Relaxed structures from a DFT study of an O vacancy near the interface of amorphous Al2O3 on amorphous SiO2

They can include metastable forms and reference structures, such as a clean host or a free molecule. Learned potentials proposed many of the starting structures, and made any amorphous part.

A reaction's end (Al52FHO147Si35), relaxed in r2SCAN:
236
Lattice="11 0 0 0 11 0 0 0 24.3453" pbc="T T T"
Al 5.355 1.002 0.129
Al 2.499 2.905 0.147
Al 2.405 8.406 0.05
O 2.886 6.332 0.203
Si 7.125 7.396 0.25
O 1.053 1.939 0.383
Si 8.895 5.129 0.406
O 4.216 8.678 0.399
O 4.071 2.155 0.518
Al 6 4.797 0.582
O 2.425 10.285 0.611
Al 0.923 0.2 0.772
Al 10.511 2.783 0.845
O 7.649 4.332 1.148
O 9.431 1.52 1.188
O 6.064 6.526 1.18
Al 9.848 7.749 1.226
O 8.086 8.289 1.255
O 9.555 6.017 1.634
Al 3.868 9.991 1.636
O 5.154 0.196 1.744
O 1.855 7.982 1.692
O 2.636 3.703 1.774
Al 2.381 6.301 1.932
O 5.437 4.095 2.081
Al 4.167 2.941 2.188
O 10.916 3.532 2.395
O 0.633 10.842 2.512
Al 8.508 1.251 2.579
O 10.509 8.516 2.603
Al 7.406 9.079 2.833
O 7.496 10.822 2.797
Al 5.428 6.766 2.914
Al 1.257 9.167 2.88
Al 7.13 4.098 2.999
Al 10.316 5.134 2.991
O 1.186 5.528 2.96
O 5.79 8.458 2.951
O 7.086 2.26 3.109
Al 1.512 3.673 3.199
O 3.683 6.424 3.183
O 3.074 9.848 3.194
Al 5.926 0.856 3.272
O 4.415 1.985 3.642
O 8.758 4.37 3.69
Al 0.323 0.855 3.921
O 1.654 1.982 3.895
O 6.365 5.605 3.929
O 9.604 1.341 3.972
O 8.374 8.368 4.093
O 10.159 6.253 4.329
Al 10.186 7.981 4.332
O 2.756 4.056 4.442
O 0.971 8.531 4.517
Al 3.862 10.261 4.702
O 5.543 10.819 4.685
Al 3.017 5.745 4.776
Al 3.153 2.324 4.994
Al 9.124 5.176 5.346
Al 9.408 2.362 5.408
O 10.872 3.309 5.41
O 0.243 10.879 5.455
O 2.99 0.516 5.607
O 3.547 8.777 5.629
O 4.397 5.697 5.817
Al 6.214 5.926 5.759
Al 7.877 8.202 5.806
O 7.997 6.375 6.018
Al 1.857 8.308 5.976
O 8.366 3.632 6.056
O 1.979 6.568 6.128
O 7.965 10.026 6.115
Al 6.494 0.016 6.231
O 6.096 7.712 6.168
O 9.833 8.335 6.184
Al 9.689 10.411 6.437
Al 1.588 0.136 6.588
O 6.543 1.654 6.62
O 9.489 1.22 6.736
O 3.524 2.944 6.691
O 10.286 5.464 6.734
Al 4.713 8.493 6.904
Al 10.983 3.916 7.024
O 6.091 4.583 7.028
Al 7.106 3.156 7.154
Al 4.325 4.541 7.262
O 5.577 9.976 7.251
O 1.671 9.499 7.352
Al 9.799 6.901 7.611
O 1.26 1.442 7.703
O 1.55 4.222 7.684
Al 1.832 5.936 7.853
O 10.11 10.464 8.183
Al 10.498 1.299 8.329
Al 2.511 2.791 8.252
O 3.543 5.88 8.33
O 10.126 3.097 8.371
O 0.448 6.965 8.452
O 8.728 8.11 8.505
O 3.978 8.743 8.536
O 8.705 5.687 8.768
O 7.36 3.287 8.957
O 4.236 3.619 8.977
Al 2.406 9.377 9.012
Al 5.681 9.613 8.995
Al 8.902 9.705 9.21
Al 8.985 4.036 9.347
O 7.295 10.405 9.294
Al 7.721 6.99 9.412
O 6.205 7.93 9.639
O 5.021 0.135 9.688
Al 5.825 3.661 9.814
O 1.907 2.711 9.941
O 2.398 10.852 9.969
Al 3.706 5.329 10.122
O 1.743 5.447 10.148
O 10.809 1.021 10.175
Al 0.666 6.872 10.23
O 1.88 8.203 10.303
O 5.615 5.298 10.384
Al 6.642 0.669 10.472
Al 1.55 1.229 10.824
O 9.471 9.863 10.829
O 8.266 1.235 10.905
O 9.813 4.14 10.887
O 5.892 2.421 11.089
O 7.763 6.748 11.149
O 3.992 6.857 11.13
Al 3.994 10.832 11.085
Si 9.617 0.41 11.194
Al 5.844 6.972 11.233
O 10.306 7.251 11.172
Al 1.49 3.947 11.262
Si 2.92 7.979 11.614
O 3.304 4.149 11.666
O 3.693 9.316 11.853
O 5.788 10.926 11.901
O 3.062 0.967 12.072
Si 9.05 7.066 12.143
O 0.92 2.345 12.208
O 7.606 3.982 12.188
Si 9.191 4.278 12.381
Si 6.429 2.994 12.569
O 0.889 4.954 12.584
O 10.142 0.605 12.709
O 1.979 7.382 12.762
O 6.005 7.756 12.82
O 9.258 5.742 13.042
O 8.585 8.241 13.15
Si 10.759 1.976 13.33
O 5.315 3.914 13.297
Si 3.702 4.043 13.259
Si 6.069 0.281 13.444
O 9.717 3.181 13.413
O 6.838 1.716 13.483
Si 1.623 5.985 13.552
Si 3.231 1.112 13.704
Si 7.092 8.405 13.8
O 3.137 2.7 13.992
O 3.06 5.32 14.023
O 6.934 10.061 14.041
O 4.651 0.488 14.169
O 2.145 0.233 14.488
O 0.65 6.407 14.742
O 0.125 1.696 14.866
H 8.155 10.479 14.88
O 7.075 7.876 15.318
F 8.851 10.678 15.501
Si 1.077 0.649 15.643
Si 10.984 6.531 16.191
O 0.393 10.353 16.26
O 9.815 5.431 16.44
O 10.344 8.003 16.415
O 1.824 1.42 16.823
Si 6.992 8.02 16.944
O 1.179 6.328 17.245
O 5.474 7.566 17.338
Si 10.698 9.319 17.284
O 7.8 6.728 17.548
O 8.186 1.173 17.585
O 1.839 3.83 17.691
Si 8.846 5.518 17.751
Si 7.938 10.508 17.892
O 8.196 4.011 17.966
O 3.223 8.467 17.989
O 9.432 9.927 18.063
Si 1.914 2.3 18.15
Si 1.937 5.338 18.245
O 3.483 5.838 18.248
Si 4.267 7.271 18.335
O 0.678 8.915 18.496
Si 8.023 2.489 18.571
O 3.342 2.002 18.856
O 9.778 6.08 18.964
Si 2.159 9.035 19.059
O 6.54 2.226 19.224
O 0.785 1.854 19.253
O 7.143 10.626 19.333
O 2.485 10.57 19.364
O 1.174 5.324 19.688
O 9.079 2.408 19.824
O 4.737 7.345 19.901
Si 3.315 0.813 19.956
Si 6.329 0.837 20.062
O 4.803 0.357 20.224
Si 10.706 5.764 20.253
O 2.322 8.118 20.385
Si 0.825 1.45 20.845
O 9.78 4.697 21.026
Si 3.651 7.53 21.095
O 2.418 1.338 21.23
Si 9.555 3.141 21.201
O 0.083 0.093 21.297
O 10.974 6.854 21.381
O 6.734 1.098 21.575
O 0.01 2.577 21.663
O 3.374 6.177 21.92
O 4.252 8.623 22.117
O 9.931 9.009 22.132
O 8.436 2.913 22.345
Si 10.189 10.539 22.549
Si 0.004 7.881 22.611
O 8.823 0.351 22.775
Si 7.721 1.517 22.759
O 1.519 8.34 22.942
O 2.477 4.063 23.255
Si 3.426 5.353 23.305
Si 5.056 9.139 23.38
O 5.118 10.708 23.393
O 6.473 8.354 23.509
O 4.955 4.888 23.604
O 7.99 6.205 23.879
O 10.46 7.352 24.04
O 10.9 10.477 23.983
O 6.852 1.753 24.1
O 9.988 4.135 24.205

A reaction's end (Al52FHO147Si35), relaxed in r2SCAN:
236
Lattice="11 0 0 0 11 0 0 0 24.3453" pbc="T T T"
Al 2.391 8.392 0.047
Al 5.342 0.99 0.128
Al 2.487 2.895 0.147
O 2.861 6.33 0.2
Si 7.112 7.397 0.247
O 1.039 1.927 0.372
Si 8.878 5.123 0.403
O 4.198 8.674 0.387
O 4.064 2.15 0.512
Al 5.979 4.8 0.581
O 2.401 10.275 0.604
Al 0.898 0.19 0.768
Al 10.502 2.778 0.842
O 7.63 4.328 1.141
O 9.429 1.504 1.181
O 6.048 6.527 1.176
Al 9.836 7.739 1.234
O 8.078 8.284 1.254
O 9.543 6.008 1.631
Al 3.85 9.985 1.629
O 5.14 0.185 1.741
O 1.847 7.979 1.692
O 2.623 3.689 1.774
Al 2.369 6.297 1.936
O 5.421 4.096 2.079
Al 4.157 2.936 2.186
O 10.906 3.522 2.393
O 0.621 10.836 2.51
Al 8.503 1.249 2.577
O 10.506 8.507 2.604
Al 7.399 9.077 2.835
O 7.489 10.82 2.791
Al 5.417 6.764 2.915
Al 1.252 9.162 2.884
Al 7.119 4.098 2.998
Al 10.304 5.125 2.99
O 1.171 5.519 2.95
O 5.783 8.455 2.95
O 7.079 2.258 3.099
Al 1.5 3.668 3.204
O 3.671 6.422 3.186
O 3.065 9.845 3.192
Al 5.92 0.852 3.267
O 4.41 1.981 3.638
O 8.747 4.367 3.689
Al 0.32 0.85 3.922
O 1.649 1.978 3.898
O 6.358 5.605 3.923
O 9.602 1.344 3.971
O 8.373 8.373 4.094
O 10.154 6.251 4.323
Al 10.185 7.978 4.338
O 2.748 4.056 4.443
O 0.972 8.524 4.523
Al 3.86 10.261 4.699
O 5.542 10.817 4.684
Al 3.016 5.743 4.789
Al 3.153 2.325 4.995
Al 9.414 2.371 5.406
O 10.872 3.331 5.399
Al 9.124 5.18 5.35
O 0.246 10.877 5.455
O 2.991 0.518 5.605
O 3.551 8.782 5.636
O 4.403 5.693 5.814
Al 6.216 5.932 5.757
Al 7.879 8.206 5.809
O 7.993 6.379 6.006
Al 1.861 8.308 5.986
O 8.374 3.638 6.061
O 1.987 6.569 6.144
O 7.97 10.034 6.112
Al 6.498 0.023 6.228
O 6.096 7.72 6.172
O 9.832 8.336 6.187
Al 9.691 10.421 6.441
Al 1.591 0.137 6.59
O 6.552 1.663 6.606
O 9.502 1.232 6.734
O 3.537 2.946 6.69
O 10.287 5.477 6.736
Al 4.721 8.508 6.915
Al 10.994 3.933 7.018
O 6.103 4.59 7.023
Al 7.112 3.161 7.155
Al 4.341 4.545 7.266
O 5.59 9.989 7.263
O 1.679 9.504 7.361
Al 9.81 6.912 7.624
O 1.27 1.449 7.699
O 1.564 4.23 7.678
Al 1.85 5.941 7.884
Al 2.524 2.796 8.245
O 10.119 10.477 8.185
Al 10.509 1.312 8.331
O 3.571 5.893 8.331
O 10.14 3.112 8.368
O 0.457 6.974 8.463
O 8.741 8.123 8.516
O 3.991 8.756 8.545
O 8.707 5.703 8.764
O 7.372 3.294 8.956
O 4.262 3.63 8.977
Al 2.422 9.391 9.024
Al 5.699 9.626 9.009
Al 8.919 9.717 9.223
Al 8.992 4.051 9.338
O 7.314 10.418 9.312
Al 7.729 7.004 9.423
O 5.044 0.141 9.716
O 6.217 7.946 9.653
Al 5.845 3.671 9.827
O 1.932 2.721 9.934
O 2.42 10.864 9.979
Al 3.742 5.35 10.124
O 1.769 5.463 10.127
O 10.829 1.037 10.175
Al 0.681 6.886 10.242
O 1.901 8.213 10.313
O 5.64 5.315 10.391
Al 6.663 0.674 10.505
Al 1.573 1.241 10.823
O 9.5 9.877 10.836
O 8.29 1.248 10.921
O 9.807 4.166 10.881
O 5.913 2.432 11.102
O 4.015 6.87 11.148
Al 4.025 10.844 11.117
Si 9.642 0.425 11.201
Al 1.521 3.963 11.247
O 7.785 6.774 11.16
O 10.326 7.273 11.185
Al 5.872 6.998 11.262
Si 2.939 7.992 11.627
O 3.326 4.161 11.665
O 3.709 9.329 11.874
O 5.813 10.946 11.94
O 3.075 0.979 12.086
O 0.942 2.378 12.193
O 7.607 4.008 12.203
Si 9.068 7.097 12.16
Si 9.191 4.307 12.376
Si 6.444 3.001 12.586
O 0.908 4.982 12.553
O 10.184 0.628 12.711
O 1.996 7.402 12.777
O 6.046 7.79 12.838
O 9.274 5.765 13.047
O 8.616 8.272 13.168
Si 10.783 2.016 13.311
O 5.322 3.916 13.312
Si 3.713 4.048 13.262
O 9.732 3.209 13.399
Si 6.11 0.286 13.495
O 6.863 1.736 13.505
Si 1.639 5.994 13.543
Si 3.25 1.123 13.718
Si 7.125 8.463 13.83
O 3.133 2.712 13.999
O 3.07 5.327 14.022
O 6.943 10.078 14.113
O 4.671 0.521 14.192
O 2.153 0.238 14.494
O 0.661 6.385 14.739
O 0.151 1.749 14.852
O 7.101 7.855 15.329
Si 1.053 0.652 15.613
O 0.245 10.377 16.14
Si 10.973 6.502 16.175
O 9.798 5.408 16.412
O 10.339 7.979 16.379
O 1.78 1.346 16.852
Si 6.972 7.967 16.942
Si 10.672 9.315 17.218
O 1.149 6.306 17.253
O 5.454 7.516 17.326
O 7.787 6.687 17.549
O 8.148 1.115 17.557
O 1.787 3.796 17.679
Si 8.838 5.478 17.732
O 8.196 3.963 17.931
Si 7.874 10.457 17.927
O 3.201 8.425 17.962
O 9.384 9.897 17.977
Si 1.879 2.27 18.15
Si 1.911 5.304 18.238
O 3.46 5.793 18.226
Si 4.242 7.227 18.319
O 0.676 8.971 18.425
Si 8.008 2.447 18.544
O 3.312 1.999 18.858
O 9.787 6.02 18.936
Si 2.15 9.025 19.024
O 6.525 2.202 19.2
O 0.755 1.823 19.256
O 2.496 10.553 19.336
O 7.157 10.622 19.395
O 1.172 5.302 19.695
O 9.053 2.374 19.813
Si 3.302 0.799 19.947
O 4.693 7.315 19.886
Si 6.313 0.838 20.076
O 4.791 0.35 20.216
Si 10.692 5.733 20.243
O 2.288 8.118 20.362
F 7.976 7.889 20.688
Si 0.807 1.417 20.843
O 9.78 4.662 21.021
Si 3.617 7.523 21.081
H 8.653 8.354 21.147
O 2.398 1.302 21.225
Si 9.538 3.109 21.189
O 0.063 0.054 21.284
O 10.942 6.841 21.368
O 6.685 1.137 21.59
O 10.985 2.533 21.665
O 3.331 6.177 21.918
O 4.231 8.614 22.103
O 9.905 8.985 22.124
O 8.434 2.891 22.35
Si 10.166 10.53 22.544
Si -0.001 7.851 22.61
O 8.782 0.314 22.741
Si 7.701 1.508 22.766
O 1.503 8.334 22.932
O 2.459 4.055 23.255
Si 3.403 5.35 23.301
Si 5.038 9.132 23.365
O 5.095 10.704 23.381
O 6.46 8.361 23.513
O 4.933 4.893 23.601
O 7.981 6.207 23.878
O 10.448 7.352 24.041
O 10.875 10.462 23.973
O 6.851 1.728 24.118
O 9.971 4.128 24.203

A reaction's end (Al52FHO147Si35), relaxed in r2SCAN:
236
Lattice="11 0 0 0 11 0 0 0 24.3453" pbc="T T T"
Al 2.352 8.473 0.041
Al 5.329 1.033 0.103
Al 2.459 2.934 0.125
O 2.848 6.395 0.198
Si 7.104 7.477 0.242
O 0.993 1.983 0.338
O 4.151 8.786 0.29
Si 8.883 5.231 0.428
O 4.041 2.185 0.477
Al 5.97 4.862 0.576
O 2.325 10.357 0.59
Al 0.8 0.25 0.762
Al 10.477 2.856 0.837
O 7.629 4.402 1.119
O 9.418 1.573 1.187
O 6.05 6.591 1.169
Al 9.83 7.828 1.241
O 8.069 8.377 1.236
Al 3.788 10.068 1.588
O 5.114 0.221 1.708
O 9.495 6.114 1.677
O 1.867 8.061 1.701
O 2.608 3.712 1.753
Al 2.361 6.373 1.931
O 5.411 4.138 2.059
Al 4.148 2.97 2.154
O 10.889 3.566 2.407
O 0.586 10.901 2.515
Al 8.483 1.3 2.576
O 10.504 8.572 2.618
Al 7.39 9.127 2.836
O 7.469 10.869 2.782
O 1.162 5.569 2.915
Al 5.415 6.81 2.915
Al 1.24 9.236 2.888
Al 7.111 4.141 2.988
Al 10.299 5.183 2.981
O 5.78 8.497 2.952
O 7.06 2.307 3.092
Al 5.902 0.891 3.244
Al 1.497 3.714 3.18
O 3.668 6.467 3.181
O 3.049 9.918 3.171
O 4.394 2.016 3.61
O 8.737 4.42 3.678
Al 0.298 0.913 3.93
O 1.642 2.023 3.882
O 6.346 5.637 3.918
O 9.57 1.374 3.978
O 8.368 8.395 4.08
O 10.168 6.282 4.337
Al 10.186 8.012 4.336
O 2.738 4.1 4.422
O 0.973 8.566 4.518
Al 3.853 10.301 4.679
O 5.533 10.861 4.67
Al 3.024 5.778 4.779
Al 3.135 2.36 4.972
Al 9.121 5.198 5.342
Al 9.392 2.369 5.432
O 10.866 3.295 5.423
O 0.233 10.915 5.453
O 2.978 0.549 5.59
O 3.549 8.811 5.602
O 4.398 5.723 5.821
Al 6.213 5.95 5.755
Al 7.875 8.225 5.794
O 7.996 6.398 6.013
Al 1.865 8.337 5.971
O 8.363 3.657 6.055
O 1.985 6.598 6.128
O 6.094 7.74 6.144
O 7.96 10.048 6.103
Al 6.489 0.043 6.218
O 9.827 8.36 6.178
Al 9.683 10.427 6.439
Al 1.586 0.157 6.581
O 6.547 1.68 6.611
O 3.517 2.974 6.664
O 10.293 5.476 6.724
O 9.473 1.23 6.756
Al 4.714 8.524 6.88
Al 10.98 3.924 7.027
O 6.095 4.607 7.018
Al 7.106 3.18 7.159
O 5.579 10.001 7.246
Al 4.333 4.552 7.26
O 1.681 9.519 7.348
Al 9.809 6.907 7.611
O 1.266 1.458 7.701
O 1.547 4.238 7.68
Al 1.832 5.95 7.846
Al 2.52 2.808 8.238
O 10.127 10.469 8.18
Al 10.507 1.307 8.335
O 3.537 5.869 8.337
O 10.13 3.104 8.375
O 0.453 6.975 8.459
O 8.752 8.109 8.511
O 3.982 8.736 8.516
O 8.725 5.688 8.764
O 7.362 3.305 8.959
O 4.253 3.597 8.953
Al 2.416 9.377 9.014
Al 5.705 9.596 8.984
Al 8.934 9.701 9.216
O 7.32 10.377 9.296
Al 8.991 4.038 9.354
Al 7.744 6.988 9.414
O 6.213 7.904 9.609
O 5.056 0.1 9.706
Al 5.821 3.637 9.828
O 1.923 2.733 9.927
O 2.431 10.85 9.967
Al 3.698 5.335 10.127
O 10.847 1.017 10.169
O 1.734 5.456 10.171
Al 0.657 6.882 10.243
O 1.871 8.216 10.32
O 5.597 5.279 10.388
Al 6.676 0.629 10.493
Al 1.6 1.238 10.798
O 9.512 9.852 10.831
O 8.308 1.221 10.875
O 9.838 4.144 10.888
O 5.924 2.378 11.086
O 7.765 6.728 11.146
O 3.975 6.874 11.108
Al 4.039 10.812 11.103
Si 9.657 0.403 11.186
Al 5.832 6.951 11.198
O 10.3 7.246 11.203
Al 1.508 3.952 11.268
Si 2.908 7.983 11.638
O 3.334 4.156 11.655
O 3.66 9.329 11.9
O 5.847 10.877 11.928
O 3.156 1.037 12.014
O 0.957 2.34 12.187
O 7.63 3.943 12.177
Si 9.034 7.048 12.165
Si 9.206 4.263 12.379
Si 6.477 2.925 12.571
O 0.932 4.928 12.628
O 10.176 0.604 12.703
O 1.976 7.372 12.794
O 5.96 7.725 12.766
O 9.266 5.719 13.053
Si 3.751 4.045 13.244
O 8.53 8.181 13.201
Si 10.798 1.98 13.303
O 5.354 3.842 13.295
O 9.749 3.174 13.408
Si 6.134 0.215 13.49
O 6.932 1.65 13.467
Si 3.304 1.158 13.646
Si 1.674 5.961 13.586
Si 7.011 8.34 13.807
O 3.134 2.729 13.981
O 3.145 5.34 14.008
O 6.842 9.939 14.135
O 4.707 0.561 14.157
O 2.204 0.237 14.348
O 0.182 1.7 14.837
O 0.745 6.294 14.848
O 6.865 7.584 15.242
Si 1.127 0.574 15.498
O 0.407 10.203 15.867
Si 0.032 6.452 16.27
O 10.406 7.926 16.444
O 9.825 5.415 16.592
O 1.809 1.19 16.805
Si 6.588 7.444 16.81
Si 8.275 0.212 17.034
Si 10.752 9.362 17.082
O 5.257 6.603 17.177
O 1.141 6.204 17.408
F 6.392 8.878 17.459
O 8.803 1.669 17.634
O 7.791 6.745 17.584
O 9.439 10.15 17.565
O 1.49 3.608 17.72
O 3.194 8.048 17.822
Si 8.883 5.625 17.904
Si 1.759 2.08 18.13
O 8.196 4.213 18.251
Si 4.125 6.795 18.3
O 0.79 9.154 18.313
Si 1.729 5.064 18.37
O 3.299 5.413 18.489
Si 8.208 2.68 18.737
Si 2.289 8.929 18.842
O 3.195 1.96 18.875
O 6.688 2.235 19.121
O 2.984 10.359 19.06
O 0.67 1.477 19.19
O 9.725 6.21 19.169
O 7.347 10.827 19.738
O 0.979 5.073 19.805
O 4.69 7.158 19.801
H 7.073 9.914 19.842
Si 3.363 0.692 19.874
O 9.105 2.515 20.076
Si 6.399 1.066 20.207
O 4.875 0.592 20.332
O 2.333 8.12 20.259
Si 10.634 5.736 20.425
Si 0.76 1.289 20.812
Si 3.652 7.533 21.009
O 2.32 0.907 21.123
O 9.72 4.729 21.303
O 10.751 0.192 21.404
Si 9.745 3.138 21.418
O 0.297 2.664 21.535
O 0.085 6.835 21.475
O 6.736 1.659 21.658
O 3.322 6.259 21.931
O 4.341 8.669 21.945
O 9.873 8.938 22.165
Si 9.948 10.477 22.623
O 8.904 2.616 22.696
Si 0.038 7.913 22.653
O 8.445 0.048 22.822
Si 7.743 1.504 22.902
O 1.53 8.48 22.895
O 2.466 4.112 23.25
Si 3.396 5.415 23.304
Si 5.032 9.202 23.282
O 5.142 10.777 23.296
O 6.435 8.403 23.489
O 4.934 4.97 23.591
O 8.014 6.313 23.877
O 10.704 10.501 24.039
O 10.575 7.406 24.118
O 6.858 1.781 24.223
O 10.03 4.283 24.265

A reaction's end (Al52FHO147Si35), relaxed in r2SCAN:
236
Lattice="11 0 0 0 11 0 0 0 24.3453" pbc="T T T"
Al 2.38 8.403 0.041
Al 5.343 0.983 0.125
Al 2.488 2.886 0.145
O 2.867 6.314 0.2
Si 7.111 7.389 0.239
O 1.038 1.922 0.37
Si 8.879 5.119 0.398
O 4.194 8.662 0.383
O 4.065 2.142 0.511
Al 5.981 4.792 0.578
O 2.411 10.274 0.605
Al 0.905 0.186 0.774
Al 10.5 2.772 0.838
O 7.631 4.324 1.139
O 9.428 1.502 1.184
O 6.049 6.521 1.171
Al 9.838 7.739 1.221
O 8.075 8.283 1.241
O 9.542 6.007 1.625
Al 3.858 9.972 1.632
O 5.143 0.178 1.739
O 1.844 7.976 1.685
O 2.623 3.679 1.77
Al 2.369 6.295 1.931
O 5.421 4.09 2.076
Al 4.157 2.929 2.183
O 10.905 3.521 2.386
O 0.626 10.832 2.514
Al 8.503 1.245 2.58
O 10.503 8.503 2.599
Al 7.398 9.073 2.827
O 7.49 10.816 2.791
O 1.172 5.516 2.946
Al 5.416 6.761 2.908
O 5.78 8.454 2.936
Al 1.251 9.156 2.882
Al 7.119 4.094 2.995
Al 10.304 5.124 2.984
O 7.078 2.254 3.099
Al 1.5 3.665 3.199
O 3.67 6.422 3.182
O 3.067 9.836 3.192
Al 5.92 0.847 3.266
O 4.409 1.974 3.636
O 8.747 4.364 3.685
Al 0.32 0.846 3.924
O 1.647 1.976 3.897
O 6.357 5.603 3.918
O 9.602 1.339 3.973
O 8.369 8.367 4.087
O 10.154 6.247 4.32
Al 10.182 7.974 4.332
O 2.748 4.053 4.438
O 0.969 8.52 4.52
Al 3.858 10.257 4.699
O 5.541 10.812 4.683
Al 3.014 5.74 4.783
Al 3.151 2.322 4.993
Al 9.124 5.176 5.346
Al 9.413 2.366 5.407
O 10.871 3.325 5.4
O 0.245 10.873 5.457
O 2.989 0.514 5.604
O 3.55 8.779 5.636
O 4.401 5.69 5.811
Al 6.214 5.929 5.752
Al 7.877 8.203 5.803
O 7.992 6.375 6.001
Al 1.859 8.305 5.984
O 8.372 3.634 6.059
O 1.985 6.566 6.14
O 7.969 10.03 6.108
Al 6.497 0.018 6.226
O 6.094 7.717 6.167
O 9.829 8.332 6.183
Al 9.689 10.416 6.441
Al 1.59 0.133 6.591
O 6.551 1.659 6.603
O 9.499 1.227 6.736
O 3.535 2.944 6.688
O 10.286 5.474 6.733
Al 4.72 8.504 6.914
Al 10.992 3.929 7.018
O 6.1 4.586 7.019
Al 7.109 3.157 7.153
Al 4.339 4.543 7.263
O 5.59 9.985 7.262
O 1.678 9.5 7.36
Al 9.809 6.909 7.62
O 1.268 1.446 7.698
O 1.562 4.226 7.677
Al 1.849 5.938 7.878
Al 2.523 2.793 8.244
O 10.118 10.472 8.185
Al 10.508 1.308 8.331
O 3.569 5.89 8.328
O 10.138 3.108 8.367
O 0.456 6.971 8.46
O 8.742 8.12 8.515
O 3.99 8.753 8.544
O 8.704 5.699 8.76
O 7.368 3.291 8.954
O 4.259 3.628 8.975
Al 2.421 9.388 9.023
Al 5.698 9.623 9.008
Al 8.919 9.713 9.224
Al 8.989 4.047 9.336
O 7.313 10.414 9.311
Al 7.728 7.001 9.42
O 6.215 7.941 9.649
O 5.043 0.138 9.716
Al 5.843 3.667 9.826
O 1.932 2.718 9.933
O 2.42 10.861 9.977
Al 3.739 5.347 10.121
O 1.768 5.46 10.125
O 10.829 1.033 10.174
Al 0.68 6.883 10.237
O 1.899 8.21 10.312
O 5.638 5.311 10.389
Al 6.663 0.67 10.505
Al 1.573 1.238 10.823
O 9.499 9.875 10.837
O 8.29 1.246 10.918
O 9.801 4.164 10.879
O 5.911 2.428 11.102
O 4.012 6.867 11.146
Al 4.025 10.842 11.119
Si 9.641 0.422 11.201
Al 1.52 3.96 11.245
O 7.784 6.769 11.156
O 10.326 7.269 11.182
Al 5.87 6.994 11.257
Si 2.938 7.989 11.625
O 3.324 4.159 11.664
O 3.708 9.325 11.873
O 5.816 10.941 11.939
O 3.067 0.973 12.087
O 0.939 2.378 12.19
O 7.601 4.008 12.205
Si 9.067 7.094 12.155
Si 9.186 4.304 12.374
Si 6.441 2.996 12.588
O 0.906 4.98 12.55
O 10.183 0.627 12.711
O 1.995 7.401 12.778
O 6.044 7.787 12.833
O 9.271 5.762 13.045
O 8.615 8.269 13.163
Si 10.78 2.016 13.309
O 5.318 3.909 13.314
Si 3.709 4.044 13.262
O 9.729 3.208 13.398
Si 6.11 0.283 13.496
O 6.867 1.732 13.504
Si 1.636 5.991 13.539
Si 3.248 1.122 13.72
Si 7.123 8.46 13.822
O 3.124 2.712 13.998
O 3.067 5.325 14.022
O 6.943 10.072 14.111
O 4.67 0.524 14.179
O 2.156 0.24 14.504
O 0.656 6.381 14.735
O 0.151 1.753 14.85
O 7.099 7.843 15.319
Si 1.05 0.657 15.616
O 0.239 10.375 16.128
Si 10.966 6.499 16.169
O 9.8 5.398 16.419
O 10.328 7.975 16.375
O 1.755 1.345 16.87
Si 6.994 7.978 16.931
O 1.147 6.312 17.246
Si 10.672 9.314 17.206
F 4.753 10.57 17.174
O 5.466 7.544 17.335
H 4.229 9.809 17.365
O 7.774 6.671 17.545
O 8.142 1.089 17.551
O 1.828 3.803 17.671
Si 8.832 5.466 17.732
O 8.197 3.947 17.938
Si 7.871 10.428 17.909
O 3.273 8.514 17.991
O 9.395 9.89 17.985
Si 1.891 2.276 18.158
Si 1.907 5.311 18.233
O 3.445 5.845 18.234
Si 4.268 7.246 18.339
O 0.705 8.96 18.389
Si 8.009 2.421 18.541
O 3.322 1.995 18.861
O 9.766 6.041 18.941
Si 2.147 9.044 19.047
O 6.532 2.169 19.207
O 0.77 1.852 19.274
O 2.47 10.562 19.397
O 7.133 10.568 19.368
O 1.154 5.287 19.68
O 9.063 2.348 19.802
O 4.718 7.32 19.904
Si 3.308 0.815 19.969
Si 6.314 0.795 20.066
O 4.785 0.34 20.249
Si 10.682 5.726 20.24
O 2.293 8.075 20.334
Si 0.818 1.44 20.862
O 9.747 4.655 20.992
Si 3.618 7.511 21.09
O 2.413 1.344 21.242
Si 9.525 3.099 21.178
O 0.097 0.07 21.31
O 10.946 6.816 21.372
O 6.728 1.061 21.575
O 10.978 2.553 21.671
O 3.343 6.161 21.915
O 4.219 8.617 22.098
O 9.928 8.988 22.115
O 8.408 2.889 22.324
Si 10.991 7.853 22.598
Si 10.188 10.513 22.552
O 8.827 0.334 22.771
Si 7.712 1.489 22.757
O 1.511 8.309 22.917
O 2.464 4.043 23.25
Si 3.407 5.337 23.304
Si 5.032 9.123 23.365
O 5.097 10.693 23.383
O 6.449 8.336 23.492
O 4.939 4.882 23.595
O 7.979 6.199 23.869
O 10.453 7.34 24.034
O 10.89 10.438 23.991
O 6.847 1.722 24.099
O 9.966 4.119 24.195
